First-principles data

* bare Ag(100) slab, recoil ejection of Ag from the surface, kick along the outward normal to the outermost Ag, 8 Ag-Ag bonds to the surface, 1.33 nm² cell at 0 K: r2SCAN ⟨d(Ag-Ag)⟩ to the surface before the kick 2.87 Å, Bader effective charge of the struck silver atom before momentum transfer -0.02 e, average net atomic charge (Bader) per Ag atom bonded to it before the recoil is applied 0.00 e
* reaction chd* → cyclo[CH2CHCHCHCHCH]* + H* on Ru(0001) precovered with 1.3 cod per nm², 1.59 nm² cell, chd: 1,3-cyclohexadiene, cod: 1,5-cyclooctadiene: harmonic transition-state theory on RPBE//rev-vdW-DF2 (remark: any barrier to entering the layer is left out; may be too fast, as any rise to the separated fragments isn't counted) log10 of the reactive sticking coefficient at 300 °C, neglecting site blocking by the layer -2.9